DFT results

crystal, space group, case, theory, remark, result
"NH2* adlayer on C49-TiSi2(021) (Si termination, a < c < b)", -, cell cross-section 1.36 nm^2, rev-vdW-DF2, not checked against measurements; the surface itself rearranges; lies above a mixture of thinner and denser layers in rev-vdW-DF2, "average formation energy per adsorbate with respect to NH3 and H2 gases, 8.8 adsorbates/nm² -0.65 eV"
F_O defect in amorphous InGaZnO4 with a low mass density of 5.24 g cm⁻³, -, "site-averaged (n = 5), host O bonded to 2 Ga and 1 Zn before substitution", HSE06 hybrid DFT, a learned potential made the glass; not checked against measurements, "energy of reaction of ½F2 with the oxygen vacancy of charge 0 to give a filled site of charge +1 (Fermi level at the bottom of the conduction band, negative if energetically favourable) -4.33 eV"
wurtzite gallium nitride, #186, "Co at an interstitial site, charge +1, spin 1, about C3v symmetry, nucleus: Ga with 4 N at 1.94 to 1.95 Å, 4.06 Å from the atom with the most spin, mean of 3 alike", HSE06 hybrid DFT, the isotropic part lacks core polarization, smallest-magnitude principal value of the ⁶⁹Ga hyperfine tensor 40.6 MHz; middle principal value of A(⁶⁹Ga) by magnitude 40.6 MHz; principal value of A(⁶⁹Ga) with the greatest magnitude 47.7 MHz
molecular N2 interstitial defect in amorphous InGaO (In/Ga = 1/5), -, "next to a void, where at charge 0 it settles as molecular N2, both N atoms lacking metal bonds, Fermi level at the bottom of the conduction band, N2 gas as the reference state", HISS, a learned potential made the glass; not checked against measurements; without dispersion; one site in one model, ΔEf (charge 0) 1.38 eV
"hydroxylated m-ZrO2(-111) [4.5 bridging OH nm⁻², 3.0 OH nm⁻² → F]", -, "reaction OH(surface) + HF(g) → F(surface) + H2O(g), 1.33 nm^2 surface supercell", rev-vdW-DF2//r2SCAN+rVV10, not checked against measurements, "average reaction energy from zero to this coverage -0.49 eV; coverage-averaged reaction energy, 1.5 nm⁻² → this coverage -0.46 eV"
formation of the Co(CO)3⁺/SiCl3⁻ ion pair in electron collisions with free Co(SiCl3)(CO)3 molecules, -, -, r2SCAN-D4//ωB97X-D3(BJ), not checked against measurements, 0 K thermochemical threshold energy 7.54 eV
gaseous Mo(O2CH)2, -, name: bis(formato)molybdenum, binary-encounter-Bethe (BEB) theory on Hartree-Fock orbitals with an ωB97M-V threshold, not checked against measurements; Hartree-Fock's electronic state may differ from DFT's, Maxwell-averaged electron ionisation rate coefficient ⟨σv⟩ at Te = 2 eV 2.4e-16 m³/s; Maxwell-averaged electron ionisation rate coefficient ⟨σv⟩ at Te = 3 eV 1.9e-15 m³/s; Maxwell-averaged electron ionisation rate coefficient ⟨σv⟩ at Te = 5 eV 1.3e-14 m³/s; Maxwell-averaged electron ionisation rate coefficient ⟨σv⟩ at Te = 10 eV 7.5e-14 m³/s
one K atom on free-standing monolayer 1H-MoSe2 with one Se vacancy in the upper face, -, where it lands from above, r2SCAN+rVV10, this method missed its lab check, z (mid-plane of the sheet = 0) 3.28 Å
β-Si3N4, P63/m, "interstitial C, net spin 1 μB at charge +1 and 2 μB at charge 0, in a metastable form at charge 0", r2SCAN meta-GGA, such values missed their lab check, "lattice relaxation energy in charge state +1, starting from the relaxed structure of charge state 0 1.22 eV; electron–phonon coupling strength (Huang–Rhys factor) in charge state +1, from the geometry of charge state 0 16; ħΩ (charge +1, +1/0 configuration coordinate) 72 meV; ħΩ (charge 0, +1/0 configuration coordinate) 46 meV; emission linewidth at 0 K for hole capture by the 0 charge state 0.44 eV"
Cu, Fm-3m, "jump of one solute Si atom into a neighboring Cu vacancy, 2.53 Å jump with fractional vector 0, 0.5, 0.5", RPBE, not checked against measurements, forward hop barrier 0.62 eV
body-centered cubic niobium, -, "migration of the W_Nb–Vac_Nb pair, path: the lowest for long-range travel", DFT (PBEsol), this method makes the host too soft in shear; a rival form or path lies close; an unconfirmed saddle; this method missed its lab check, diffusion barrier at -1.5% volume change under isotropic (hydrostatic) strain 1.294 eV; diffusion barrier at +1.5% volume change under isotropic (hydrostatic) strain 1.300 eV; lowest migration barrier over all orientations under -2% biaxial strain in the (110) plane 1.200 eV; lowest migration barrier over all orientations under +2% biaxial strain in the (110) plane 1.221 eV; minimum hopping barrier among orientations at ε = -1% under uniaxial stress σ ∥ [100] 1.284 eV; minimum hopping barrier among orientations at ε = +1% under uniaxial stress σ ∥ [100] 1.286 eV
reaction SiO* → O* + Si* on Si-terminated hexagonal MoSi2(10-11), -, -, RPBE//rev-vdW-DF2, -, energy barrier for the surface reaction from the adsorbed initial state 0.42 eV; energy of the activated complex relative to the reactant in the gas phase -1.58 eV
Cu cluster with 2 atoms on Ir(111), -, "lowest-energy geometry found, no chemical reaction with the support", r2SCAN+rVV10, this method missed its lab check, "Eb/n relative to isolated adatoms (positive = attractive) 0.08 eV; adatom detachment energy (one atom, final state an isolated adatom) 0.16 eV; energy per atom relative to the bulk metal 0.40 eV; per-atom atomization energy of the supported cluster, to free atoms and the bare surface 3.74 eV"
O in place of one Al atom 5.7 Å below the Al-terminated NiAl(100) surface, -, O relaxes off the site, r2SCAN+rVV10 on rescaled rev-vdW-DF2 geometries, the same calculation in rev-vdW-DF2 missed its lab check on pure metals; the clean slab may be magnetic, formation energy of substitutional O on the Al site relative to H2O(g) − H2(g) and Al(s) 3.93 eV
a-Al2O3/a-InGaZnO4 stack, -, "O atom (bonded to 1 H at 0.99 Å, 1 Ga at 1.90 Å and 1 Zn at 1.99 Å; bonded to the added H; 2.2 Å into the amorphous InGaZnO4 from the interface) at a Ga vacancy with added 2 H (charge +1; 2.0 Å into the amorphous InGaZnO4 from the interface) in a stack", PBEsol ΔSCF on HSE06 geometries, atoms' shifts narrowly missed their lab check; one small model of the interface; includes a wider rearrangement of the stack; a lower structure may be missing, change in the same atom's O 1s binding energy on introducing the defect 1.69 eV; initial-state component of the O 1s CLS vs. the same atom in the defect-free cell 0.98 eV; core-hole screening contribution to the O 1s shift with respect to the same atom in the absence of the defect 0.71 eV
"(001) face of silicon (2×1 structure, rest of the surface covered with H)", -, "band of the antisymmetric Ge-H stretch of GeH3 bonded to Ge (2 modes per cell) at the reacting site before the step GeH3* → GeH* + H2(g) (at the two atoms of one dimer (Ge-GeH3 and Ge-H)), supercell cross-section 2.4 nm²", DFT (PBEsol), -, intensity-weighted centroid of the harmonic frequencies 2090 cm^-1
gaseous SiEtCl3⁺, -, "doublet, cation of: trichloro(ethyl)silane", ωB97X-D3(BJ), -, Hirshfeld charge on Si 0.45 e; net Hirshfeld charge on the Et ligand 0.40 e; q_Hirshfeld per Cl atom 0.05 e; Hirshfeld atomic spin population of silicon 0.17; Hirshfeld spin population of the C2H5 ligand 0.64; Hirshfeld spin population per Cl atom 0.07
transition state in the aqueous cleavage of the Hf-O bond of Hf(OH)3-OHf(OH)3 (a cluster model of HfO2) by OH⁻, -, "2 further explicit waters, etchant at 1 mol/L, hydrolysis; at this point: Hf-O breaks", ωB97M-V/SMD//B3LYP-D4, -, Hf(central)–O(leaving) Wiberg index 0.06; IAO net charge q(Hf) of the central atom 1.74 e; IAO charge on the leaving O -0.89 e
dissociative electron attachment to gas-phase BH2I yielding BHI⁻ + H, -, -, B2GP-PLYP-D3(BJ)//ωB97X-D3(BJ), not checked against measurements, 0 K thermochemical threshold energy 3.32 eV
β phase of the clean GaAs(001)-c(4×4) surface, -, "reaction P2(g) → P2* (adsorption of a growth species), periodic surface cell, 1.28 nm²", r2SCAN+rVV10, not checked against measurements; a bond of the slab itself opens; includes a rearrangement of the surface, adsorption energy E_ads (negative if bound) -0.79 eV
O atom loss from gaseous TaOI2 to form TaI2, -, -, r2SCAN-D4//ωB97X-D3(BJ), not checked against measurements; a ground state's spin is unsure, D_0 8.29 eV
gaseous GeCl3(OH), -, name: trichloro(hydroxy)germane, ωB97M-V//ωB97X-D3(BJ), not checked against measurements, vertical ionisation energy (VIE) 11.96 eV; IE_ad 11.22 eV; electron affinity at the fixed neutral geometry 0.17 eV; adiabatic electron affinity (AEA) 1.68 eV; vertical detachment energy of the anion 3.52 eV
a-Al2O3 with a surface OH coverage of 7.2 per nm², -, "reaction O-H* + WCl5 → O-WCl4* + HCl, lateral cell area 1.11 nm², under 10 Pa of gas", transition-state theory on optB88-vdW//r2SCAN+rVV10, r2SCAN+rVV10 missed its lab check on sticking probabilities; a lower path may exist; one patch of a glass that a learned potential made; the slab has a lower form; with estimated vibrations, "common logarithm of the rate coefficient for the reverse process (per second) at 250 °C 5.7; base-10 logarithm of the reactive sticking coefficient, 250 °C 0.0"
VAl3 (vanadium trialuminide), #139, "(213) facet, outer planes as cut: V/Al/Al/Al at depths of 0.0/0.4/0.7/1.1 Å, axes: 3.8 × 3.8 × 8.3 Å", rev-vdW-DF2, not checked against measurements, E_surf (at mid-range chemical potentials) 2.36 J/m^2; E_surf (Al-poor limit) 2.26 J/m^2; E_surf (Al-rich limit) 2.46 J/m^2
free pair of neutral niobium and tungsten atoms, -, "most stable electronic state found, E = 0 for the dissociated atoms", scalar-relativistic MP2, not checked against measurements, interaction potential at an internuclear distance of 0.4 Å 6983.6 eV; interaction potential at an internuclear distance of 0.45 Å 4893.6 eV; interaction potential at an internuclear distance of 0.5 Å 3443.3 eV; interaction potential at an internuclear distance of 0.6 Å 1810.5 eV; interaction potential at an internuclear distance of 0.7 Å 1028.8 eV; interaction potential at an internuclear distance of 0.8 Å 604.2 eV
amorphous ternary oxide containing indium and gallium in a mole ratio of 2 to 1, -, "In atom (neighbours O at 2.07, 2.08, 2.14, 2.28 and 2.29 Å; nearest metal In at 3.04 Å; 2.19 Å from the defect) at an O vacancy (charge +1; the missing O was bonded to 4 In; nearest metals In at 2.1 Å, In at 2.2 Å, In at 2.4 Å, In at 2.5 Å and Ga at 3.4 Å)", HSE06 on r2SCAN geometries, a learned potential made the glass; it may ionize in a larger cell; this form is never the stable one in HSE06, local s spin magnetization inside the PAW sphere 0.025 electrons; p-orbital spin population in the atom's PAW sphere 0.017 electrons; d-orbital spin population in the atom's PAW sphere 0.005 electrons
InN, P63mc, "basal 90° Shockley partial, Burgers vector 1/3⟨1-100⟩, line along ⟨11-20⟩, glide plane (0001), lowest core structure found, dipole array with cores 12 Å apart", r2SCAN meta-GGA, "not checked against measurements; the cell has little or no gap, so it may not be converged", smallest In-N bond distance at the N core of the dislocation 2.10 Å; longest In–N bond length in the N dislocation core 2.54 Å; In-In bond length (at the N core) 3.12 Å; smallest N-N bond distance at the N core 1.29 Å; largest N–N bond distance at the N core 1.33 Å
polar orthorhombic (Pca21) Hf0.5Zr0.5O2 with Cd on 6.25% of the cation sites and compensating vacancies on 3.12% of the O sites, -, "σ = 0, Hf15Zr15Cd2O62 SQS (one configuration), homogeneous P reversal through P4_2/nmc", r2SCAN meta-GGA, the same calculation in r2SCAN+rVV10 missed its lab check; real films switch at far lower fields, "intrinsic switching field from the maximum slope of the energy path, forward 10.4 MV/cm; Ec,int from the path's maximum slope, backward direction 5.4 MV/cm"
splitting of chemisorbed Rh(CH2CHCCH2) into a rhodium adatom and adsorbed CH2CHCCH2 on Rh(111), -, -, r2SCAN+rVV10//rev-vdW-DF2, the same calculation in rev-vdW-DF2 missed its lab check; the saddle has no imaginary mode on a rigid slab; the slab's lower magnetic state isn't used, energy barrier for the surface reaction from the adsorbed initial state 0.35 eV
CH3OH* → CH2OH* + H* on the Si-terminated CoSi2(111) surface, -, -, rev-vdW-DF2, this method missed its lab check, energy barrier for the surface reaction from the adsorbed initial state 1.34 eV; energy of the activated complex relative to the reactant in the gas phase 0.78 eV
oxygen vacancy in amorphous indium–zinc oxide (In:Zn atomic ratio 1:3), -, S6 (153-atom structural model), DD-PBE0, a learned potential made the glass; not checked against measurements, "energy of the conduction band minimum relative to the (+2/0) transition level, between each charge state's most favourable site -0.24 eV"
free pair of neutral chromium and technetium atoms, -, "most stable electronic state found, E = 0 for the dissociated atoms", scalar-relativistic LDA, not checked against measurements, interaction potential at an internuclear distance of 1.2 Å 26.40 eV; interaction potential at an internuclear distance of 1.3 Å 11.80 eV; interaction potential at an internuclear distance of 1.4 Å 3.328 eV; interaction potential at an internuclear distance of 1.5 Å -1.332 eV; interaction potential at an internuclear distance of 1.6 Å -3.628 eV; interaction potential at an internuclear distance of 1.8 Å -4.650 eV